Calculations on hexagonal Gd2PtAs2 (space group P63/mmc, no. 194) with DFT (r2SCAN) yield a ΔHf of -1.50 eV/atom.
With DFT-PBE, we obtain for Mn5O4(OH)4Br2 (space group Cm) a ΔHf of -1.28 eV/atom.
With r2SCAN+D4, we obtain for monoclinic Li2YBiI6 (space group P21/m, no. 11) a ΔHf of -1.23 eV/atom.
With optB86b-vdW, we obtain for TlYF6 (space group P-6m2) a ΔHf of -3.01 eV/atom.
Calculations on CoRhP (space group P4/nmm) with DFT (r2SCAN) yield a ΔHf of -0.60 eV/atom.
With r2SCAN+rVV10, we obtain for orthorhombic NiIrTaTe2 (space group Pnma, no. 62) a ΔHf of -0.40 eV/atom.
Calculations on tetragonal LaIrIn5 (space group P4/mmm, no. 123) with DFT (r2SCAN) yield a ΔHf of -0.53 eV/atom.
With r2SCAN+rVV10, we obtain for orthorhombic NaNb2O4 (space group Pnnm, no. 58) a ΔHf of -2.59 eV/atom.
Measurements on B3O3F3 (phase not stated) find a formation enthalpy of -2454 kJ/mol (298.15 K, solution calorimetry). With r2SCAN+rVV10, we obtain for tetragonal BOF (space group P42/m, no. 84) a ΔHf of -2.75 eV/atom.
With r2SCAN+rVV10, we obtain for tetragonal CsGaSnTe4 (space group P4/nbm, no. 125) a ΔHf of -0.57 eV/atom.
Calculations on LuCu5S4 (space group Pmn21) with DFT (r2SCAN) yield a ΔHf of -0.71 eV/atom.
With r2SCAN+rVV10, we obtain for BiScO3 (space group R3c) a ΔHf of -2.61 eV/atom.